Computed values

C1 Sn7 in Pm
functional: r²SCAN
average Sn-site bond length (first coordination sphere): 2.718 Å

Co1 Ga2 Ta1 in Cmcm
functional: r²SCAN
computed band-gap energy: 0.00 eV

B1 Pt4 Si1 in C2/m
functional: HSE06
DOS within ~0.2 eV of EF: 0.116 states/eV per atom

C3 Cd2 Hg1 N6 in C2/m
functional: WC
remark: doubtful: it includes the strain energy of another functional's geometry
ΔHf: 0.21 eV per atom